{"formula": "the gas-phase reaction Fe(cod)(CO)3 → Fe(CO)3 + cod", "case": "cod: 1,5-cyclooctadiene", "xc": "r2SCAN-D4//PBE0-D3(BJ)", "remark": "not checked against measurements", "bond dissociation enthalpy at 298 K [kJ/mol]": 225.1}
{"formula": "a Si vacancy near the interface of SiO2 on Si0.75Ge0.25(001) strained to Si", "case": "3.3 Å into the Si0.75Ge0.25 from interface 2, at a site bonded to 1 Ge + 3 Si", "xc": "HISS", "remark": "one site in one model; shallow levels aren't counted; the defect moves or rebonds away from this site", "stable charge across the gap of Si0.75Ge0.25 [e]": -1}
{"formula": "elemental silicon (Si)", "sg": "Fd-3m", "case": "ordered alloy formed by replacing 1 out of every 8 Si atoms with Ge, charge-neutral Si7Ge cell with P-43m symmetry, sheared on the (111) plane in the [11-2] direction, remaining stresses relaxed to zero", "xc": "r2SCAN", "remark": "not checked against measurements; earlier instabilities weren't tested", "ideal shear strength (first peak of the true stress) [GPa]": 8.96, "engineering shear strain at the peak stress [%]": 38.5, "change in the ideal shear strength from the pure host's [%]": -5.3}
{"formula": "MoCl5* dissociation to MoCl4* + Cl* over Si-precovered, Si-terminated tetragonal MoSi2(112) (16.9 adatoms/nm²)", "case": "supercell area of 1.24 nm²", "xc": "RPBE//rev-vdW-DF2", "remark": "the layer has a lower arrangement that the search missed; the surface itself rearranges; counts from the reactant's rearranged layer; the top may be too high, as its layer is in a higher form than the reactant's", "energy of the transition state relative to the gas-phase reactant [eV]": -1.06, "energy of the transition state less that on the clean surface, both relative to the gas [eV]": 0.98}
{"formula": "HF adsorbed on zinc-blende ZnS(110), with one H2S for each top Zn, a third of them split into SH and H", "case": "non-dissociative adsorption, θ = 0.82 nm⁻²", "xc": "r2SCAN+rVV10", "remark": "the surface is metastable, as it has a lower form", "net Bader charge on the adsorbate [e]": -0.08, "vacuum level shift on adsorption [eV]": 0.14}
{"formula": "amorphous oxide of In and Zn in the atomic ratio 1:5", "case": "Zn atom (bonded to 4 O; 3.50 Å from the defect) at an O vacancy holding one H (charge +1; as H on metal; the missing O was bonded to 1 In and 3 Zn; nearest metals Zn at 1.9 Å, Zn at 2.0 Å, In at 2.4 Å, Zn at 2.8 Å and Zn at 3.1 Å)", "xc": "LAK on r2SCAN geometries", "remark": "such values missed their lab check; a learned potential made the glass", "quadrupole coupling C_Q of ⁶⁷Zn [MHz]": 14.2}
{"formula": "polar orthorhombic (Pca21) Hf0.5Zr0.5O2 with Ga on 6.25% of the cation sites and compensating vacancies on 1.56% of the O sites", "case": "clamped to the polar phase's (111) plane at 0% biaxial strain, in its own lowest orientation, one quasi-random Hf15Zr15Ga2O63 cell", "xc": "LDA", "remark": "not checked against measurements", "energy relative to the polar Pca21 film [meV per formula unit]": 0.0}
{"formula": "gas-phase electron-impact dissociative ionization e + AlCl(OH)2 → Al(OH)2⁺ + Cl + 2e", "xc": "PBE0-D3(BJ)//ωB97X-D3(BJ)", "remark": "not checked against measurements; a structure keeps a stray imaginary mode", "thermochemical threshold energy at 0 K [eV]": 12.35}
{"formula": "SiO2 on Si(001) (model 2)", "case": "O atom (bonded to 2 Si at 1.62 to 1.63 Å with an angle of 139°; 3.3 Å from the defect's centre; 1.6 Å into the amorphous SiO2 from the interface) at a Si dangling bond (backed by three Si, a centre of the Pb family) (charge 0; spin moment 1 μB; 1.3 Å into the Si from the interface) in a stack", "xc": "HSE06 ΔSCF", "remark": "atoms' shifts narrowly missed their lab check; one small model of the interface; the mean of any spin-split line", "core-level O 1s binding-energy shift (relative to the mean line inside the amorphous SiO2 without the defect) [eV]": -0.66}
{"formula": "gas-phase reaction [Mg(CF3)2]2 → 2 Mg(CF3)2", "xc": "PBE0-D3(BJ)", "remark": "not checked against measurements; a species has a lower, rearranged form", "dissociation enthalpy at 298 K [kJ/mol]": 173.0, "reaction entropy at 298 K and 1 bar [J/(mol K)]": 188}
{"formula": "amorphous SiO2 with a surface OH concentration of 4.1 per nm²", "case": "reaction O-H* + SiMe2(NMe2)2 → O-SiMe2(NMe2)* + HNMe2 (first ligand exchange), 1.45 nm² supercell", "xc": "RPBE//r2SCAN+rVV10", "remark": "not checked against measurements; one patch of a glass that a learned potential made", "adsorption energy before reaction (negative if bound) [eV]": -0.18, "reaction energy (from the separated reactants to the separated products, at the best site found) [eV]": -0.87}
{"formula": "Si-doped monoclinic Hf0.5Zr0.5O2 (P21/c) with 6.25% of cation sites substituted", "case": "epitaxially strained to the (111) plane of the polar phase at +3% biaxial strain, in its own lowest-energy orientation, single Hf15Zr15Si2O64 SQS", "xc": "LDA", "remark": "not checked against measurements", "shortest edge of the pseudocubic cell [Å]": 4.929, "middle edge of the pseudocubic cell [Å]": 5.118, "longest edge of the pseudocubic cell [Å]": 5.241}
{"formula": "hydroxylated monoclinic HfO2(-111) surface with 2.3 terminal and 2.3 bridging OH groups per nm²", "case": "surface cell area 1.31 nm²", "xc": "HSE06-D3(BJ)//r2SCAN+rVV10", "highest occupied level of the slab (relative to vacuum) [eV]": -7.74, "lowest unoccupied level of the slab (relative to vacuum) [eV]": -1.76}
{"formula": "atomic H adsorbed on bare Ru(0001)", "case": "coverage 0.99 per nm²", "xc": "r2SCAN+rVV10", "remark": "this method missed its lab check", "adsorption energy (negative if bound) [eV]": -3.05, "adsorption energy (against half a free H2 molecule) [eV]": -0.71}
{"formula": "Ta(NtBu)(NEt2)3 adsorbed on TiN(111), with a full layer of O in the places of the next N", "case": "non-dissociative adsorption, θ = 0.68 nm⁻²", "xc": "rev-vdW-DF2", "remark": "an idealized termination; a bond of the surface opens", "shortest bond from adsorbate N to surface Ti [Å]": 2.09}
{"formula": "the reaction SiFI2* → SiI2* + F* on Ru/Si-terminated CsCl-type RuSi(110)", "xc": "RPBE//rev-vdW-DF2", "remark": "not checked against measurements", "reaction energy (each species adsorbed separately) [eV]": 1.16}
{"formula": "an O vacancy near the interface of Al2O3 on 4H-SiC(0001)", "case": "5.9 Å into the amorphous Al2O3 from interface 1, the Si face, (0001), of 4H-SiC against Al2O3, at a site bonded to 3 Al", "xc": "HISS", "remark": "one site in one model; shallow levels aren't counted; includes a wider rearrangement of the stack; a lower structure may be missing", "stable charge with the Fermi level at the VBM of 4H-SiC [e]": 2, "stable charge with the Fermi level at the CBM of 4H-SiC [e]": 0.00}
{"formula": "gas-phase reaction e + NCl → N⁺ + Cl + 2e", "xc": "CCSD(T)//ωB97X-D3(BJ)", "remark": "not checked against measurements", "thermochemical threshold energy at 0 K [eV]": 17.11}
{"formula": "otherwise bare Si(001)-(2×1) with one P atom immediately beneath the site", "case": "reaction SiH2* → SiH* + H* (decomposition of an adsorbed fragment; the group's H moves to a surface Si atom that is two bonds from its site) bridging the two atoms of one dimer (Si and Si), 2.36 nm² supercell", "xc": "rev-vdW-DF2//r2SCAN+rVV10", "remark": "r2SCAN+rVV10 missed its lab check on barriers", "activation barrier [eV]": 0.61, "reverse barrier [eV]": 0.81}
{"formula": "gaseous CrO2", "case": "name: chromium dioxide", "xc": "PBE0-D3(BJ)//ωB97X-D3(BJ)", "remark": "the singlet is spin-contaminated, so the true gap is probably about twice this", "electronic energy of the singlet relative to the triplet [eV]": 0.38}
{"formula": "Ge dangling bond back-bonded to three O atoms near the GeO2/Ge(001) interface", "case": "3.7 Å into the amorphous GeO2 from interface 2, total charge 0, reaction: Ge• + HCl → Ge-Cl + H", "xc": "r2SCAN+rVV10", "remark": "one path at one site in one model; the released atom ends up bonded, not free; an end point may not be fully relaxed; the path dips below its start; not checked against measurements", "energy of the initial state relative to the neutral dangling bond alone and HCl in the gas [eV]": -0.49}
{"formula": "isolated neutral Be–Tl atom pair", "case": "lowest state found, V(r)/(Z_1Z_2e²/4πε_0r)", "xc": "scalar-relativistic r2SCAN", "remark": "not checked against measurements", "screening function (0.15 Å apart)": 0.300, "screening function (0.2 Å apart)": 0.222, "screening function (0.25 Å apart)": 0.172, "screening function (0.3 Å apart)": 0.137, "screening function (0.35 Å apart)": 0.109, "screening function (0.4 Å apart)": 0.0877}
{"formula": "amorphous indium gallium zinc oxide with an atomic ratio of In:Ga:Zn = 3:1:2", "case": "O atom (neighbours Zn at 1.90 Å (which has 4 O), In at 2.11 Å (4 O), In at 2.17 Å (6 O), In at 2.29 Å (5 O); 2.57 Å from the defect) at an O vacancy holding two H (charge 0; as two H on metals; the missing O was bonded to 2 In and 1 Ga; nearest metals Ga at 1.8 Å, In at 2.1 Å, In at 2.4 Å, Ga at 3.4 Å and Zn at 3.5 Å)", "xc": "r2SCAN ΔSCF", "remark": "not checked against measurements; a learned potential made the glass", "core-level O 1s binding-energy shift (relative to its element's mean in the defect-free film) [eV]": -0.23}
{"formula": "bare Mo(110)", "case": "Mo atom (in ClMo; bonded to Cl, and to 4 Mo of the surface) of reacted MoCl5 (split into ClMo (on Mo) and 4 × Cl (on Mo)), coverage 0.89 per nm²", "xc": "r2SCAN ΔSCF on r2SCAN+rVV10 geometries", "remark": "its lab check passed, but had no case like this; other products may be lower; less sure for a transition metal in a compound", "core-level Mo 3d5/2 binding energy (from the Fermi level, calibrated to one measured line) [eV]": 227.36, "core-level Mo 3d5/2 binding-energy shift (relative to the substrate's own line) [eV]": -0.53, "initial-state part of the Mo 3d5/2 shift (relative to the substrate's own line) [eV]": -0.40, "final-state (screening) part of the Mo 3d5/2 shift (relative to the substrate's own line) [eV]": -0.13}